We ran optB88-vdW//rev-vdW-DF2 on AlCl3 adsorbed on Al/Sc-terminated Al3Sc(111) precovered with 4.3 N(CH3)2 per nm² (1.16 nm² cell) (remark: the same calculation in rev-vdW-DF2 missed its lab check on clean surfaces; the layer rearranges into a higher form than its reference, and a lower one may exist; it binds differently on the clean surface) and found that its change in E_ads with respect to the pristine surface (positive = less strongly bound) is 0.41 eV.
We ran PBEsol on HSE06 geometries on a Be interstitial defect complexed with a substitutional Mn impurity at the Ga site (Be(i)–Mn(Ga)) in alpha-GaN (charge +1, spin 5/2, about Cs symmetry, nucleus: Mn with 4 N at 1.97 to 2.18 Å and 1 Be at 2.28 Å, part of the defect and with the most spin) (remark: transition-metal guests' couplings missed their lab check; the orbital term is left out, and may be large) and found that its A_iso(⁵⁵Mn) is -26.8 MHz and its ⁵⁵Mn anisotropic hyperfine coupling b (A∥ = a + 2b) is -0.72 MHz.
When a shorted capacitor of polar (Pca21) Hf0.5Zr0.5O2 (001) on Ti-ended TiN(111) and under Al(111) (8 cation planes thick, ordered alloy, rock-salt TiN and fcc Al strained to fit the film, abrupt single-domain model, polarization counted from cubic fluorite, polarized away from the top interface, at the interface that the polarization points away from) is calculated with r²SCAN+rVV10 (remark: not checked against measurements; the top electrode is strained by up to 6.9%; an electrode reconstructed; the film became distorted at an interface), the number of contacts from film Hf to electrode Al, normalized by interface area is 11.4 per nm², the closest Hf(film)···Al(electrode) contact is 3.43 Å and the average length of interfacial contacts between Hf atoms of the film and Al atoms of the electrode is 3.47 Å.
We ran LAK on r²SCAN geometries on an O atom (bonded to 1 In and 2 Ga; 2.81 Å from the defect) at interstitial H (charge +1; as a hydroxyl; nearest metals Ga at 2.4 Å, In at 2.5 Å, In at 2.5 Å, Zn at 2.7 Å and Ga at 2.9 Å) in In-Ga-Zn oxide (amorphous, 1:3:2 metal atomic ratio) (remark: such values missed their lab check; a learned potential made the glass) and found that its nuclear quadrupole coupling constant C_Q of ¹⁷O is 3.03 MHz.
When gaseous SiF3(OCH2CF3) (name: trifluoro(2,2,2-trifluoroethoxy)silane) is calculated with G0W0@ωB97X-D3(BJ)//ωB97X-D3(BJ), the IE of occupied level 7, numbered from the top with degenerate levels merged is 17.2 eV, the IE of occupied level 8, numbered from the top with degenerate levels merged is 17.8 eV, the IE of occupied level 9, numbered from the top with degenerate levels merged is 18.7 eV, the IE of occupied level 10, numbered from the top with degenerate levels merged is 18.8 eV and the IE of occupied level 11, numbered from the top with degenerate levels merged is 19.9 eV.
When the second transition state in the aqueous cleavage of the Cd-Se bond of Cd(OH)(H2O)2-SeH (a cluster model of CdSe) by HF (3 further explicit waters, etchant at 1 mol/L, a path on which the metal first binds the new group; at this point: Cd-O forms and Cd-Se breaks) is calculated with ωB97M-V/SMD//B3LYP-D4, the Wiberg bond index (WBI) for the Cd-Se bond to the departing group is 0.07, the IAO partial charge of the central Cd is 1.57 e, the IAO atomic charge on the departing Se atom is -0.82 e and the Wiberg bond index of the forming Cd–O bond is 0.09.
We ran DFT-r2SCAN on an O atom (bonded to 1 In and 2 Ga; 3.58 Å from the defect) at interstitial H (charge -1; as H on metal; nearest metals Ga at 1.6 Å, Ga at 2.3 Å, Ga at 2.5 Å, Ga at 2.7 Å and Ga at 3.0 Å) in In-Ga-Zn oxide (amorphous, 2:3:1 metal atomic ratio) (remark: such values missed their lab check; a learned potential made the glass; usually not the lowest form at this charge) and found that its nuclear quadrupole coupling constant C_Q of ¹⁷O is 5.22 MHz and its η (EFG) is 0.61.
When an interstitial Y impurity in hydrogenated silicon carbonitride dielectric (amorphous SiCN:H, [H] = 21 at.%) (averaged over the lowest-energy site in each cell) is calculated with DFT-r2SCAN (remark: not checked against measurements; the glass is a bond-switching model; the guest binds to a flaw of the glass in some cells; charge or spin leaves the guest in some cells), the (2+/3+) thermodynamic transition level above the valence band edge is 0.54 eV and the (1+/2+) thermodynamic transition level above the valence band edge is 0.68 eV.
We ran transition-state theory on HSE06-D3(BJ)//r²SCAN+rVV10 on the etch step (*Si)SiI3 + HF(g) → *SiH + SiI3F(g) (HF breaking the last Si-Si back bond) on Si(111), with one H on each top Si atom (1.15 nm² cell) (remark: r2SCAN+rVV10 missed its lab check on barriers; a lower path may exist) and found that its decadic logarithm of the barrier-crossing frequency per vacant site in s⁻¹ from the gas at 1 Torr and 25 °C is -30.1, its decadic logarithm of the barrier-crossing frequency per vacant site in s⁻¹ from the gas at 1 Torr and 250 °C is -16.0, its decadic logarithm of the barrier-crossing frequency per vacant site in s⁻¹ from the gas at 1 Torr and 600 °C is -8.3, its log₁₀ of the surface reaction rate constant k (s⁻¹) from the adsorbed state at 25 °C is -24.3 and its log₁₀ of the surface reaction rate constant k (s⁻¹) from the adsorbed state at 250 °C is -9.0.
When the reaction O-SiHCl2* + H2O2 → O-SiCl2(OH)* + H2O (oxidant's insertion; following O-H* + SiHCl3 → O-SiHCl2* + HCl; the grafted Si is bonded to one O of the surface) on (101) face of α-cristobalite (SiO2) bearing 4.9 single silanols (≡Si–OH) per square nanometre (periodic cell with a 1.63 nm² cross section) is calculated with transition-state theory on RPBE//r²SCAN+rVV10 (remark: not checked against measurements; a lower path may exist), the log10 of the number of barrier crossings per second per free site from the gas at 1 Torr and 100 °C is -8.2, the log10 of the number of barrier crossings per second per free site from the gas at 1 Torr and 200 °C is -6.3, the log10 of the number of barrier crossings per second per free site from the gas at 1 Torr and 300 °C is -5.1, the log10 of the number of barrier crossings per second per free site from the gas at 1 Torr and 400 °C is -4.2, the log10 k for the surface reaction of the adsorbed reactant (k in s⁻¹, 100 °C) is -0.1 and the log10 k for the surface reaction of the adsorbed reactant (k in s⁻¹, 200 °C) is 2.4.
We ran PBEsol ΔSCF on r²SCAN+rVV10 geometries on an N atom (in C4H12GaN2; bonded to 2 C and Ga) of the adsorbed product of the step O-H* + Ga(NMe2)3 → O-Ga(NMe2)2* + HNMe2 on hydroxyl-terminated wurtzite ZnO(0001) with bridging OH at a surface density of 5.6 nm⁻² (adsorbate coverage of 0.92 per nm²) (remark: its lab check passed, but had no case like this; the slab has an unscreened polarization field; the slab's own field lowers the top's lines by roughly 0.2 eV against the substrate's; the product may have lower forms) and found that its N 1s binding energy (referenced to the vacuum level of the adsorbate-free surface, calibrated to one measured line) is 400.98 eV.
When rock salt AlN with Be on 25% of the cation sites and Si on 25% of the cation sites (stress-free, one quasi-random Al24Be12Si12N48 cell) is calculated with r²SCAN+rVV10 (remark: this method missed its lab check), the energy difference from the wurtzite phase, E − E_wurtzite is 552.7 meV per formula unit.
When the reaction O-H* + TiCp(NMe2)3 → O-Ti(C5H5)(NMe2)2* + HNMe2 (first ligand exchange) on α-Al2O3(0001) bearing 15.3 bridging OH per nm² (hydroxylated) (periodic cell with a 1.37 nm² cross section) is calculated with r²SCAN+rVV10 (remark: other bonds change too), the E_HOMO − E_vac of the slab after the reaction step with any gaseous product removed is -4.99 eV, the vacuum-referenced LUMO level of the slab after the step and desorption of any gaseous product is -2.53 eV and the shift in the cell's dipole toward the vacuum after the step and purge of any gaseous product, referenced to the pre-step surface is -0.25 e Å.
When a H interstitial defect complexed with a substitutional Al impurity at the Hf site (H(i)–Al(Hf)) in HfO2 (Pca21, #29) (charge +1, spin 1/2, about C1 symmetry, nucleus: Hf with 7 O at 2.05 to 2.26 Å, 2.13 Å from the atom with the most spin) is calculated with PBEsol on HSE06 geometries (remark: a lower, rearranged state exists; the electron may be partly the host's own), the integrated spin magnetization in the atom's Voronoi volume is -0.006 electrons.
When the elementary step NH3* ⟶ NH2* + H* on a Ru(0001) surface precovered with 1,5-cyclooctadiene at 1.3 nm⁻² (1.59 nm² cell, cod: 1,5-cyclooctadiene) is calculated with RPBE//rev-vdW-DF2 (remark: not checked against measurements), the ΔE_rxn (species adsorbed separately) is -0.08 eV.
We ran TASK on indium interstitial close to the amorphous HfO2/amorphous In3GaZn2O8 interface (0.7 Å into a-In3GaZn2O8 from interface 1, q = +3: 5 O neighbours, q = +1: 1 Hf + 3 O + 1 Zn neighbours) (remark: one site in one model; a metastable level in HSE06; the glass itself may hold the carrier; the same calculation in HSE06 missed its lab check) and found that its +3/+2 trap level above the valence band edge of amorphous In3GaZn2O8 is 1.94 eV and its +2/+1 trap level above the valence band edge of amorphous In3GaZn2O8 is 1.18 eV.
We ran r²SCAN+rVV10 on aluminum and molybdenum co-doped tetragonal-phase HfO2 (P42/nmc), at 12.5% and 6.25% of cation sites, respectively (unstressed, disorder represented by a single Hf26Al4Mo2O64 quasirandom cell) (remark: the tetragonal cell is distorted, and is tetragonal only on average) and found that its average transverse effective charge Z*_T of Al is 3.28 e, its average transverse effective charge Z*_T of Hf is 5.19 e, its average transverse effective charge Z*_T of Mo is 6.07 e and its average transverse effective charge Z*_T of O is -2.50 e.
We ran r²SCAN+rVV10//rev-vdW-DF2 on ligand loss from adsorbed Mo(N(CH3)2)4 to adsorbed Mo(N(CH3)2)3 plus adsorbed N(CH3)2 on the (321) face of molybdenum precovered with 13.2 O per nm² (simulation cell of 1.67 nm² in the surface plane) (remark: the same calculation in rev-vdW-DF2 missed its lab check on clean surfaces' barriers; the layer has a lower arrangement that the search missed) and found that its barrier height from the adsorbed reactant to the transition state is 0.06 eV and its E_TS relative to the gas-phase reactant is -4.87 eV.
When an O atom (bonded to 3 In and 1 Zn; 3.36 Å from the defect) at an O vacancy holding two H (charge 0; as two H on metals; the missing O was bonded to 4 In; nearest metals In at 2.1 Å, In at 2.2 Å, In at 2.5 Å, In at 2.5 Å and Ga at 3.6 Å) in In-Ga-Zn oxide (amorphous, 3:1:2 metal atomic ratio) is calculated with HSE06 on r²SCAN geometries (remark: such values missed their lab check; a learned potential made the glass), the nuclear quadrupole coupling constant C_Q of ¹⁷O is -2.54 MHz.
We ran harmonic transition-state theory on RPBE//rev-vdW-DF2 on HI* dissociation into H* and I* on CO-covered Rh(111) (CO coverage 9.9 nm⁻²) (simulation cell of 1.01 nm² in the surface plane) (remark: the layer rearranges into a higher form than its reference, and a lower one may exist; the reactant is unbound in this method, so this means little) and found that its log10 of the forward rate coefficient in s⁻¹ at 200 °C is 8.2, its log10 of the forward rate coefficient in s⁻¹ at 300 °C is 9.0 and its log10 of the forward rate coefficient in s⁻¹ at 400 °C is 9.5.
When the gas-phase protolysis CuI + CH3CH(CH3)OH → Cu(CH3CH(CH3)O) + HI is calculated with CCSD(T)//ωB97X-D3(BJ) (remark: the same calculation in ωB97M-V missed its lab check on transition metals' reaction enthalpies), the ΔH_rxn at 298 K is 154.7 kJ/mol.
We ran ωB97M-V/SMD//B3LYP-D4 on the Si-Si bond-cleavage reaction of SiH2(NH2)-SiH3 with OH⁻ in aqueous medium (Si-rich silicon nitride cluster model) (3 extra explicit H2O, [etchant] = 1 M, associative pathway) (remark: this method missed its lab check) and found that its electronic energy of the product complex relative to the isolated reactants is -156.1 kJ/mol.
We ran LAK with a full core hole on r²SCAN geometries on an O atom (of a hydroxyl; neighbours Ga at 1.86 Å (which has 5 O), In at 2.16 Å (5 O); H at 1.026 Å; 1.03 Å from the defect) at interstitial H (charge +1; as a hydroxyl; nearest metals In at 2.3 Å, Ga at 2.4 Å, Ga at 2.7 Å, In at 3.0 Å and In at 3.2 Å) in amorphous oxide of In and Ga in the atomic ratio 2:1 (1 eV broadening, energies calibrated against the measured ZnO peak) (remark: such values missed their lab check; a learned potential made the glass) and found that its onset energy of the oxygen K-edge NEXAFS spectrum at the 0.25 Mb level is 533.31 eV, its centroid energy of the O K-edge absorption spectrum between 528 and 548 eV is 539.64 eV, its O K-edge XANES peak energy (peak 1 of 2) is 535.1 eV and its absorption peak position E_peak at the O K edge (peak 2 of 2) is 539.3 eV.
We ran harmonic transition-state theory on RPBE//rev-vdW-DF2 on Al(CH3)2Cl* dissociation into Al(CH3)2* and Cl* on Al-terminated Al3Ta(110) with 7.2 preadsorbed Br atoms per nm² (simulation cell of 1.4 nm² in the surface plane) (remark: the layer has a lower arrangement that the search missed; the surface itself rearranges; counts from the reactant's rearranged layer; may include a further rebuilding of the surface; any barrier to entering the layer is left out; may be too fast, as any rise to the separated fragments isn't counted) and found that its log₁₀ of the reaction probability per gas-surface collision at 300 °C, without blocking by the layer is -13.3.
We ran RPBE//rev-vdW-DF2 on NH2 adsorbed on Ir(111) precovered with 6.8 CN per nm² (1.03 nm² cell) (remark: the same calculation in rev-vdW-DF2 missed its lab check on clean surfaces; the search may have missed a lower arrangement of the layer) and found that its ΔE_f [NH3(g)/H2(g) reference] is 0.18 eV and its change in E_ads with respect to the pristine surface (positive = less strongly bound) is 0.10 eV.
When [Co(C2O4)(OH)(H2O)3]⁰(aq) (octahedral, singlet, ligand bound by 2 carboxyl O; ligand, in any protonation state: oxalate) is calculated with ωB97M-V/SMD//B3LYP-D4 with no outer waters, the min. WBI, Co–O(ligand carboxyl) is 0.42, the WBI_max for Co–O(carboxyl) is 0.43, the Wiberg bond order of the Co–hydroxide bond is 0.58, the lowest Co–O(H2O) WBI is 0.23 and the maximum Co–OH₂ Wiberg bond index is 0.28.
When Zn diffusion along the coincidence interface of Rh(111) with O-terminated α-quartz SiO2(0001) (matched at 13:4 surface cells, rotated by 13.9°, SiO2 strained by -1.5% and -1.5%) is calculated with DFT-PBEsol (remark: the same calculation in r2SCAN missed its lab check; an idealized interface), the diffusion activation energy along [-101], including any defect formation is 1.88 eV, the diffusion activation energy along [1-21], including any defect formation is 1.88 eV, the change in diffusion activation energy from bulk to boundary (direction of lowest activation energy) is -1.94 eV and the activation energy in the easiest direction minus the bulk value, plus the segregation energy is -2.90 eV.
We ran rev-vdW-DF2 on r²SCAN+rVV10 geometries on one CO2 molecule in amorphous GeSe2 (remark: not checked against measurements; a learned potential made the glass; in some cells counted from a lower form of the glass) and found that its solution energy at the most stable site (relative to the free gas, negative if bound, median of 5 cells) is -0.38 eV.
When AlI3* dissociating into AlI2* and I* on Al/Ni-terminated NiAl (110) precovered with 2.4 1-dimethylamino-2-propoxide per square nanometre (1.64 nm² cell, dmap: 1-dimethylamino-2-propoxide) is calculated with rev-vdW-DF2 (remark: this method missed its lab check on clean surfaces' barriers; it may split as it lands; the layer has a lower arrangement that the search missed; the saddle has no imaginary mode on a rigid slab), the barrier height from the adsorbed reactant to the transition state is 0.40 eV.
We ran PBE0-D3(BJ)//ωB97X-D3(BJ) on the pre-reaction complex of the gas-phase ligand exchange Nb(CH3O)5 + Zn(C2H5)2 → Nb(C2H5)(CH3O)4 + Zn(C2H5)(CH3O) (singlet spin state) (remark: not checked against measurements) and found that its ΔH_298 with respect to the isolated reactants is -39.3 kJ/mol.
We ran DFT-HSE06 on Ga at a substitutional site (Ga(C)) in cubic diamond (C) (charge 0, spin 1/2, about C3v symmetry, nucleus: C with 4 C at 1.53 to 1.54 Å, 3.72 Å from the atom with the most spin, mean of 3 alike) and found that its carbon-13 contact hyperfine coupling is 3.66 MHz, its ¹³C anisotropic hyperfine parameter b (A∥ = a + 2b) is 1.51 MHz, its integrated spin magnetization in the atom's Voronoi volume is 0.009 electrons, its spin-up minus spin-down s occupation in the atom's PAW sphere is 0.001 electrons and its spin-up minus spin-down p occupation in the atom's PAW sphere is 0.006 electrons.
We ran DD-PBE0 on HSE06 geometries on a H interstitial defect complexed with a substitutional Sn impurity at the Ge site (H(i)–Sn(Ge)) in zinc-blende SiGe (an ordered alloy, charge 0, spin 1/2, about C3v symmetry, nucleus: H with 1 Si at 1.56 Å, part of the defect, 4.41 Å from the atom with the most spin) (remark: this charge is never the stable one; sensitive to the k-mesh; rough, as it's sensitive to the k-mesh) and found that its ¹H isotropic hyperfine coupling constant is 76.1 MHz and its T(¹H) (A∥ = A_iso + 2T) is 0.09 MHz.